With PET-OMat-S (machine-learned potential), we obtain for trigonal Cu₅Pd₄Sn₃ (P3m1) a stiffness matrix element C11 of 177.8 GPa, a stiffness matrix element C12 of 110.3 GPa, a stiffness matrix element C13 of 91.79 GPa, a stiffness matrix element C33 of 194.4 GPa and a stiffness matrix element C44 of 13.12 GPa.